Calculated properties

* ScZrRuZn (F4̄3m): AM05 computed band gap 0.00 eV
* Cu₂CdTiS₄ (I4̄2m): HSE06 computed band gap 1.77 eV
* chalcopyrite ZnSnP₂: HSE06 computed band gap 1.71 eV [lab value: band gap = 1.45 eV (298 K)]
* InN (P-6m2): HSE06 computed band gap 0.00 eV [lab value: InN (P63mc): band gap = 0.7 eV (300 K, direct)]
* Na2TlBiBr6 (R3): HSE06 computed band gap 3.70 eV
* CaGa2SiP2N2 (Fmm2): PBEsol computed band gap 0.00 eV
* SrTa₂S₅O (Cm), +2% uniaxial strain along [001], other dimensions held: r2SCAN+rVV10 computed band gap 1.56 eV
* BiTeF (P3m1): HSE06+D3 computed band gap 1.70 eV
* ordered Si₀.₁₂₅Ge₀.₈₇₅O₂ (P1): HSE06 computed band gap 5.41 eV
* Mg₃Cd₂ZnSe₆ (P4̄m2): SCAN0 computed band gap 3.49 eV
* Rb₃VO₄ (I4̄2m): HSE06 computed band gap 4.72 eV
* Ca₂Co₃Au (R3̄m), +1% biaxial strain in the (10-10) plane: HSE06 computed band gap 0.00 eV
* ordered Cs₀.₅Rb₂.₅AuBr₂ (C2/m), -1.5% biaxial strain in the (001) plane: evGW@r2SCAN computed band gap 6.02 eV
* β-SeO2 (Pmc21): PBEsol computed band gap 3.66 eV
* Pb₃S₂BrCl (Cm): rSCAN computed band gap 1.75 eV
* NaBaLaBr₆ (P3): DD-RSH-CAM computed band gap 6.39 eV
* Zr₄PtZn (Cmmm): PBEsol computed band gap 0.00 eV
* IrCu (Pm3̄m): r²SCAN computed band gap 0.00 eV
* Na₂AgCl₃ (Immm): HSE06 computed band gap 3.97 eV
* IrBiSe (P2₁3), on the lattice of IrBiS: HSE06 computed band gap 1.40 eV
* Ag₄LiI₅ (R3̄m): HISS+SOC computed band gap 2.34 eV
* MgZn₂S₃ (Imm2): HISS computed band gap 4.25 eV
* Al2InGa2As5 (Cm), -1.2% biaxial strain in the (010) plane: HSE06 computed band gap 1.65 eV
* ZrMoC (P31m), on the lattice of TiMoC: HSE12 computed band gap 0.00 eV